Calculated properties

crystal; symmetry; case; experimental value; method; result
P₂TeO₇; P1, #1; -; P2TeO7 (phase not stated): formation enthalpy -1925.9 kJ/mol (298 K); r²SCAN; ΔE_f -1.89 eV atom⁻¹
CeYNi4; F-43m; no spin; -; r²SCAN; volume per atom 15.1 Å^3/atom
NaLuW₂O₈; I-4m2, #119; -; -; r²SCAN; ΔE_f -2.65 eV atom⁻¹
Li₃Ca₃SbP₂; P-62m, #189; -; -; GGA-PBE; calculated VBM–CBM gap 0.89 eV
Sr₂FeO₃F; P4/nmm, #129; -; -; r²SCAN; "energy gain of the lowest magnetic state found (collinear or noncollinear) over the trial's own order 0.0 meV per magnetic atom; energy lowering due to spin noncollinearity with the structure frozen 0.0 meV per magnetic atom; noncollinear stabilization energy relative to the most stable collinear configuration 0.0 meV per magnetic atom; noncoplanar energy gain ΔE vs. the lowest collinear or coplanar spin arrangement 0.0 meV per magnetic atom; E_FM − E_min (minimum over collinear and non-collinear orders) 282 meV per magnetic atom; magnetization allowing for noncollinear spins 0.00 T"
CsYMgTe₃; Cmcm, #63; -; -; HSE06, on r²SCAN+rVV10's cells; "pressure coefficient of the HSE06 band gap -116.3 meV per GPa; HSE06 band gap volume deformation potential 2.34 eV"
Ba₄Ta₂O₉; P6₃/mmc, #194; -; -; r²SCAN; "density ρ 6.59 g/cm3; cohesive energy 6.52 eV atom⁻¹"
scheelite-type AgTcO₄; -; -; -; r²SCAN+rVV10; compression modulus 59 GPa
LiMnPO₄; Pnma, #62; -; density 3.542 g/cm³ (lithiophyllite, X-ray cell); r²SCAN+U; "density ρ 3.46 g/cm3; energy relative to competing phases -14 meV atom⁻¹"
Li₁₁Co₂N₇; P1, #1; -; -; r²SCAN; volume per atom 9.3 Å^3/atom
YIr₂B₂; Fddd, #70; spin-restricted; -; r²SCAN; ΔE_f -0.84 eV atom⁻¹
PbOs₂O₆; P-31m, #162; -; -; r²SCAN; ΔE_f -1.16 eV atom⁻¹
Co₉Ni; R-3m, #166; -; -; r²SCAN; magnetization M 1.72 μB/atom
Sr₃ZnRhO₆; R-3c, #167; -; -; r²SCAN; calculated VBM–CBM gap 0.00 eV
SbTe₂; C2/m, #12; -; -; r²SCAN+rVV10; "density ρ 6.28 g/cm3; cohesive energy 2.67 eV atom⁻¹; D(E_F) 0.143 per eV per atom"
Rb₃AgC₄; R-3m, #166; -; -; r²SCAN; ΔE_f 0.26 eV atom⁻¹